Calculated properties

We ran RPBE//rev-vdW-DF2 on the reaction PF2* → PF* + F* on Si-terminated hexagonal MoSi2(10-11) (remark: not checked against measurements; the surface itself rearranges) and found that its reaction energy at infinite separation of the adsorbed species is -0.39 eV. We ran rev-vdW-DF2//PBE0-D3(BJ) on the gas-phase reaction Zr(CH3O)(MeCp)2(CH3) → Zr(CH3O)(MeCp)2 + CH3 (remark: not checked against measurements) and found that its ΔH_rxn at 298 K is 246.9 kJ mol⁻¹. When HfCl4 adsorbed on a full inhibitor layer of hexafluoroacetylacetone (enol) (bound by Hhfac → C5HO2F6* + ½ H2; 2.7 per nm²) on clean Cu(111) (1.48 nm² slab cell, gas phase at 10 Pa) is calculated with transition-state theory on rev-vdW-DF2//r²SCAN+rVV10 (remark: not checked against measurements; with estimated vibrations), the log10 θeq of the intact molecule at 250 °C, neglecting reactions is -10.5. We ran rev-vdW-DF2 on RuF3 adsorbed on Al-terminated RuAl(100) precovered with 5.6 CH3 per nm² (1.07 nm² cell) (remark: the layer rearranges into a higher form than its reference, and a lower one may exist) and found that its nearest surface Al distance from adsorbate Ru is 2.45 Å, its d_min(Ru_ads-Ru_surf) is 3.01 Å, its nearest surface Al distance from adsorbate F is 1.75 Å and its r_max(Ru–F), adsorbate-internal bonds is 2.21 Å. We ran PBEsol (partly with r²SCAN force constants) + T-matrix and Boltzmann transport on C on In's site in zinc-blende InP (F-43m) (charge +1, no free-carrier scattering, 1e20 defects/cm³) (remark: the same calculation in r2SCAN missed its lab check on dopants that give free carriers; the defect's scattering is probably a little low) and found that its mean phonon-defect scattering rate τ⁻¹ at 0.5 THz from the force-constant perturbation VK alone is 0.027 ns⁻¹, its mean phonon-defect scattering rate τ⁻¹ at 1 THz from the force-constant perturbation VK alone is 1.2 ns⁻¹, its mean phonon-defect scattering rate τ⁻¹ at 1.5 THz from the force-constant perturbation VK alone is 22 ns⁻¹, its mean phonon-defect scattering rate τ⁻¹ at 2 THz from the force-constant perturbation VK alone is 66 ns⁻¹ and its mean phonon-defect scattering rate τ⁻¹ at 3 THz from the force-constant perturbation VK alone is 81 ns⁻¹. When a surface Co atom (bonded to 9 Co, and to N and Si of the adsorbate; 0.2 Å above the adsorbate-free surface's top heavy atom; one of 2 alike) beside reacted SiH(NMe2)3 (split into C6H18N3Si (on Co) and H (on Co)) on clean Co(0001) (surface concentration Γ = 1.19 nm⁻²) is calculated with r²SCAN on r²SCAN+rVV10 geometries (remark: other products may be lower), the net Bader charge of the cobalt atom in the ground state is 0.11 e, the final-state partial charge on Co from Bader analysis, including the charge of the core hole is 0.01 e, the local spin magnetic moment on Co in the ground state is 1.77 μB and the on-site spin magnetic moment μs of Co (XPS final state, with core hole) is 0.50 μB. When the reaction O-H* + SiMe3(NMe2) → O-SiMe3* + HNMe2 (first ligand exchange) on hydroxylated monoclinic ZrO2(-111), with 2.3 terminal OH, 2.3 bridging OH and 2.3 H2O per nm² (lateral cell size 1.33 nm²) is calculated with r²SCAN+rVV10, the calculated E_gap (thin slab, incl. surface states, before reaction) is 4.48 eV and the calculated E_gap (thin slab, incl. surface states, after reaction, any gas product removed) is 4.47 eV. We ran r²SCAN + dilute-defect thermodynamics with r²SCAN vibrations on Si on the Ti site in titanium monosilicide (TiSi) (Pnma) (remark: not checked against measurements; uses lower magnetic states in which it wasn't relaxed) and found that its log10 of the equilibrium defect site fraction (per lattice site) at 400 °C, on-stoichiometry is -25.2, its log₁₀ of the thermal-equilibrium defect concentration per lattice site at 400 °C for an 0.2 at.% Si excess is -2.7 and its log₁₀ of the thermal-equilibrium defect concentration per lattice site at 400 °C for an 0.2 at.% Ti excess is -46.1. We ran ωB97M-V//ωB97X-D3(BJ) on the gas-phase ion-pair formation e⁻ + GaMe2(Me-amd) → GaMe2⁺ + Me-amd⁻ + e⁻ (Me-amd: N,N'-dimethylacetamidinato) (remark: not checked against measurements) and found that its 0 K thermochemical threshold energy is 8.35 eV. We ran r²SCAN+rVV10 on a free-standing (100) film of 8 cation layers cut from tetragonal (P42/nmc) HfO2 (indexed on a 3.6 × 3.6 × 5.2 Å cell, with 3 H2O taken up on each face per 37 Å² cell) (remark: this method missed its lab check; it may have no barrier to the lower form; only metastable) and found that its E_surf (mean of both faces, relative to the crystal and free H2O at 0 K) is -0.2 J m⁻². When the gas-phase reaction Cd(NMe2)2 → Cd(NMe2) + NMe2 is calculated with a collision-limit estimate on ωB97M(2)//PBE0-D3(BJ) (remark: not checked against measurements), the log10 of an upper bound on the high-pressure rate constant in s⁻¹ at 200 °C is -4.8, the log10 of an upper bound on the high-pressure rate constant in s⁻¹ at 300 °C is -0.5 and the log10 of an upper bound on the high-pressure rate constant in s⁻¹ at 400 °C is 2.5. We ran DFT-r2SCAN on GaN (P63mc) with Ge on 2.78% of the Ga sites (1.2×10²¹ cm⁻³) (periodic array of neutral dopants, at the undoped r2SCAN lattice, no spin-orbit coupling) (remark: not checked against measurements) and found that its electron Fermi energy referenced to the conduction band edge is 1.333 eV. We ran harmonic transition-state theory on rev-vdW-DF2 on AlHBr* → AlH* + Br* on Mo(110) (remark: this method missed its lab check on barriers; a bond is so stretched that an adsorbate may be little more than its pieces; no saddle, as the path falls straight to the products) and found that its log10(k1/s⁻¹), forward step, T = 200 °C is 13.0, its log10(k1/s⁻¹), forward step, T = 300 °C is 13.1 and its log10(k1/s⁻¹), forward step, T = 400 °C is 13.0. We ran scalar-relativistic r²SCAN on a pair of neutral Kr and Ag atoms in vacuum (lowest-energy state found, classical scattering from the repulsive branch, Ag incident on Kr at rest, as a function of laboratory energy) (remark: not checked against measurements) and found that its Sn at 229 eV is 534 eV Å², its Sn at 686 eV is 1030 eV Å², its Sn at 2287 eV is 1930 eV Å² and its Sn at 6862 eV is 3020 eV Å². When the Cu-H pair (Cu on Al's site and interstitial H) in Al (Fm-3m) (108-site supercell, 4.40 Å apart, sharing 1 host neighbour, H beside 4 Al) is calculated with PBEsol on rescaled r²SCAN geometries (remark: not checked against measurements; takes r2SCAN's k-mesh correction, which is too large for this functional), the binding energy of the complex (positive if association is favoured) is 0.018 eV. We ran LAK on r²SCAN geometries on an O atom (bonded to 1 In, 1 Ga and 2 Zn; 3.25 Å from the defect) at an O vacancy (charge +2; the missing O was bonded to 1 Ga and 2 Zn; nearest metals Zn at 2.4 Å, Zn at 2.5 Å, Ga at 3.0 Å, Zn at 3.6 Å and Zn at 3.6 Å) in amorphous oxide with a metal composition of In:Ga:Zn = 1:1:2 (remark: such values missed their lab check; a learned potential made the glass) and found that its C_Q(¹⁷O) is -2.91 MHz. When the reaction MoOBr4* → MoOBr3* + Br* on Si-terminated Mo3Si(110) is calculated with harmonic transition-state theory on rev-vdW-DF2 (remark: this method missed its lab check on barriers), the log10(k1/s⁻¹), forward step, T = 200 °C is 11.2, the log10(k1/s⁻¹), forward step, T = 300 °C is 11.4, the log10(k1/s⁻¹), forward step, T = 400 °C is 11.6, the log10(k_rev/s⁻¹) at 300 °C, per site at unit coverages is 5.0 and the log10 of the probability of reaction per surface impingement from the gas at 300 °C is 0.0. When gaseous MoOBr (10 Pa in 100 Pa N₂) is calculated with unimolecular rate theory on r²SCAN-D4//PBE0-D3(BJ) (remark: the same calculation in ωB97M-V missed its lab check on main-group rates), the upper bound on the total one-step unimolecular decomposition rate constant, as log10(k/s⁻¹), at 100 °C is -46.0, the upper bound on the total one-step unimolecular decomposition rate constant, as log10(k/s⁻¹), at 200 °C is -34.3, the upper bound on the total one-step unimolecular decomposition rate constant, as log10(k/s⁻¹), at 300 °C is -26.7 and the upper bound on the total one-step unimolecular decomposition rate constant, as log10(k/s⁻¹), at 400 °C is -21.3. We ran scalar-relativistic r²SCAN on an isolated pair of neutral Sn and Re atoms (lowest electronic state found, classical scattering by the repulsive part of the potential, Re striking Sn at rest, by laboratory energy) (remark: not checked against measurements) and found that its Sn at 257 eV is 685 eV Å², its Sn at 771 eV is 1330 eV Å², its Sn at 2569 eV is 2540 eV Å² and its Sn at 7706 eV is 4320 eV Å². When the reaction MoCl5 → MoCl4* + Cl* at a full inhibitor layer of butylphosphonic acid (bound by BuPO3H2 + OH* → PC4H10O3* + H2O; 3.4 per nm²) on a-TiO₂ slab with 4.1 surface OH per nm² (slab cell with a surface area of 1.46 nm²) is calculated with r²SCAN+rVV10 (remark: not checked against measurements; a product has no bond to the surface, and might desorb; a surface atom is drawn up, over an unknown barrier; one patch of a glass that a learned potential made), the reaction energy from the separated reactants to the adsorbed products is -0.96 eV. When GaS monolayer, free-standing, with one top-side S point vacancy and one Li atom is calculated with rev-vdW-DF2 on r²SCAN+rVV10 geometries (remark: the same calculation in r2SCAN+rVV10 missed its lab check; a site away from the opening is lower), the −ΔE_ads at the most stable site, relative to the free atom is 2.17 eV and the energy relative to an adatom on the pristine sheet at its deepest site is -0.96 eV. We ran r²SCAN-D4//ωB97X-D3(BJ) on gaseous HfCp2(OMe)2 (name: bis(cyclopentadienyl)dimethoxohafnium) (remark: not checked against measurements) and found that its vertical ionization potential is 7.60 eV and its adiabatic ionisation potential (AIP) is 7.23 eV. We ran r²SCAN+rVV10 on a 5-layer stack of WSe2 in AbA CaC BcB CbC BcB stacking (stacking notation starts at the bottom, capitals mark anions) (remark: not checked against measurements) and found that its energy of the valence band top at the Gamma point measured from the vacuum level above is -5.043 eV, its share of the VBM partial charge density in layer 1 from the bottom is 14 %, its share of the VBM partial charge density in layer 2 from the bottom is 40 %, its share of the VBM partial charge density in layer 3 from the bottom is 31 %, its share of the VBM partial charge density in layer 4 from the bottom is 13 % and its share of the VBM partial charge density in layer 5 from the bottom is 2 %. When one CO molecule in a-SiO₂ (normal density, bond-switching model) (in the ring of 10 Si and 10 O atoms forming one cell's bottleneck, centred 2.5 Å from the nearest atom of the undisturbed network, closest approach 2.68 Å (O to O)) is calculated with rev-vdW-DF2 on r²SCAN+rVV10 geometries (remark: not checked against measurements; the glass is a bond-switching model), the permeation energy barrier ΔE_perm (top of the easiest pathway through the glass, with the free gas as zero) is 0.34 eV and the bottleneck energy of the easiest diffusion path through the glass, relative to the most stable site is 0.65 eV. We ran LC-ωPBE-D3(BJ)/SMD//B3LYP-D4 on the solution-phase reaction H₂O₂ + SiH(SiH₃)₂(OSiH₃) → H₂O + Si(OH)(SiH₃)₂(OSiH₃) (solvent: water) (undissociated species, c = 1 mol/L, pure H2O as implicit solvent only) (remark: checked against only a few measurements) and found that its ΔG_rxn at 25 °C is -431.0 kJ mol⁻¹. When the gas-phase dissociative electron attachment e⁻ + TaF5(PMe3) → TaF4(PMe3) + F⁻ is calculated with r²SCAN-D4//ωB97X-D3(BJ) (remark: not checked against measurements), the 0 K thermochemical threshold energy is 3.04 eV. When an Ag interstitial defect in tantalum monocarbide (TaC) (Fm3̄m) is calculated with optB86b-vdW on r²SCAN geometries (remark: not checked against measurements; it pushes an atom of C off its site), the solution energy of Ag relative to bulk Ag is 10.41 eV. When an ordered monolayer of the thiol C4H10S (R-SH → RS* + ½ H2, R = butyl) on unmodified TiN (100) surface (4.48 molecules per square nanometre, with 2 in the computational cell) is calculated with rev-vdW-DF2 (remark: this kind of calculation missed its lab check; such tilts were far too large), the average tilt of the tails away from the perpendicular to the surface is 43 deg. When vacancy-compensated Sr-doped ZrO₂ (monoclinic, P21/c) with 9.38% Sr on cation sites and 4.69% vacancies on O sites (fully relaxed, single Zr₂₉Sr₃O₆₁ SQS) is calculated with DFT-HSE06 (remark: not checked against measurements), the mean optical dielectric constant is 4.33. We ran scalar-relativistic ωB97M-V on a pair of neutral O and In atoms in vacuum (lowest state identified, atoms colliding head-on, vs. initial relative kinetic energy) (remark: not checked against measurements) and found that its distance of closest approach at 1000 eV is 0.4637 Å and its distance of closest approach at 3000 eV is 0.2994 Å. We ran scalar-relativistic r²SCAN on an isolated pair of neutral Li and Lu atoms (lowest electronic state found, positive if the Lu end is positive) and found that its dipole moment at a separation of 0.9 Å is 2.36 D, its dipole moment at a separation of 1 Å is 2.20 D, its dipole moment at a separation of 1.1 Å is 1.91 D, its dipole moment at a separation of 1.2 Å is 1.54 D, its dipole moment at a separation of 1.3 Å is 1.11 D and its dipole moment at a separation of 1.4 Å is 0.68 D. When the gas-phase dissociative ionization e⁻ + Ru(Me-amd)(CO)2 → Ru(Me-amd)(CO)⁺ + CO + 2 e⁻ (Me-amd: N,N'-dimethylacetamidinato) is calculated with B2GP-PLYP-D3(BJ)//ωB97X-D3(BJ) (remark: not checked against measurements), the 0 K thermochemical threshold energy is 9.05 eV.